| formula | case | functional | density of states within about 0.2 eV of the Fermi level [states/eV per atom] | Drude plasma energy (mean over directions) [eV] | resistivity times mean free path, ρλ (mean over directions) [10⁻¹⁶ Ω m²] | energy relative to the unstrained cell [meV/atom] | uniaxial stress, positive in tension [GPa] |
|---|---|---|---|---|---|---|---|
| rutile-type IrO₂ | uniaxial [110] strain of -1% | DFT-PBEsol | 0.469 | 3.959 | 11.81 | 1.544 | -4.852 |